DFT results

RPBE on r2SCAN+rVV10 geometries gives bulk monoclinic (P21/c) HfO2 (clamped to the polar phase's lattice in its (001) plane, twofold axis a along the polar phase's long axis) (remark: not checked against measurements) an energy relative to the polar phase at that lattice of -77 meV per formula unit.
PBEsol on r2SCAN+rVV10 geometries gives bulk monoclinic (P21/c) ZrO2 (clamped to the polar phase's lattice in its (001) plane, twofold axis a along the polar phase's long axis) (remark: not checked against measurements) an energy relative to the polar phase at that lattice of -46 meV per formula unit.